crystal  space group  case  theory  remark  result
GaVO₄  I4̄  -  derived from HSE06, and from the study of self-trapping (r²SCAN, with the carrier's self-interaction removed), with any spin-orbit correction  -  calculated band gap, with any spin-orbit shift, less the depth of the self-trapped hole's level 3.32 eV
Cu₂Cd₂Zn₂GeS₇  Imm2  -  r2SCAN  -  volume 20.5 Å³ per atom
CsPd₃GeSi  P6̄m2  -  r2SCAN  -  density 7.47 g/cm³; energy above competing phases 144 meV/atom; cohesive energy 3.98 eV/atom; states at Fermi level 0.27 per eV per atom
(001) Pd₄Pt₅Bi surface  I4/mmm  -  r²SCAN+rVV10  -  surface energy 1.49 J/m²
antifluorite K₂Se  -  As_Se  r2SCAN  -  room-temperature width of the acceptor's emission band 0.36 eV; defect's Huang-Rhys factor 23.6
Cs₂Cd₃S₄  Ibam  -  r2SCAN  -  electronic permittivity by r2SCAN 4.41
Cd2(CO3)F2  Pbcn  -  HSE06  -  magnetic moment 0.00 μB per atom
Sr₄Ru₃O₁₂  R3̄  -  r2SCAN  -  formation energy -2.06 eV per atom
WSiO₅  Pna2₁  -  r2SCAN  -  volume 14.3 Å³ per atom
Pb2Ti4O9F2  C2/m  Al on Ti's site  r2SCAN  -  room-temperature width of the acceptor's emission band 0.72 eV
WMoO₆  R3m  -  HSE06  -  formation energy -1.98 eV per atom
Zr2TiGeO8  I-4  -  r2SCAN  -  formation energy -3.17 eV per atom
(001) B19 WIr surface  -  -  r2SCAN  on (001), next to Ir and W  barrier to splitting gaseous H2O in r2SCAN 0.13 eV; barrier to splitting adsorbed H2O in r2SCAN 0.56 eV; transition-state energy for splitting H2O in r2SCAN 0.13 eV; energy of H2O's fragments side by side in r2SCAN -0.74 eV
LaTi2Bi2O2  P4/nmm  -  r²SCAN+rVV10  -  calculated band gap 0.00 eV
CsBiTe₂  C2/c  -  the RPA on formation and cohesion (on r²SCAN's orbitals)  -  formation energy by the RPA -0.63 eV per atom
LiCuAl₂S₄  Pc  -  HSE06  -  calculated least direct gap 3.97 eV